Simulation summary

formula & system & theory & remark & result \\
\hline
porous organosilicate glass (SiCOH) with a CH3:Si ratio of 2:3 (Si$_{27}$C$_{18}$O$_{45}$H$_{54}$ model) & one CH4 molecule, static geometry at the minimum-energy site of one simulation cell, centre 2.82 Å from the closest atom of the guest-free glass, closest contact H···H = 2.53 Å & r2SCAN+rVV10 & the glass is a bond-switching model & 7th highest harmonic vibrational wavenumber of the guest in the rigid glass 1320 cm-1; 8th highest harmonic vibrational wavenumber of the guest in the rigid glass 1310 cm-1; 9th highest harmonic vibrational wavenumber of the guest in the rigid glass 1310 cm-1; 10th highest harmonic vibrational wavenumber of the guest in the rigid glass 190 cm-1; 11th highest harmonic vibrational wavenumber of the guest in the rigid glass 140 cm-1; 12th highest harmonic vibrational wavenumber of the guest in the rigid glass 100 cm-1 \\
Nb$_{2}$O$_{5}$ (amorphous) & one Ar atom, at the transition state in the bottleneck of one simulation cell, within a ring of 7 Nb and 7 O, centered 1.84 Å from the nearest atom of the unperturbed glass, shortest contact Ar···O 2.46 Å & r2SCAN+rVV10 & a learned potential made the glass; bonds of the glass change & highest harmonic eigenfrequency of the guest with the glass immobilised 290 cm-1; ω$_{harm}$ of the guest (2nd highest mode, fixed host) 150 cm-1 \\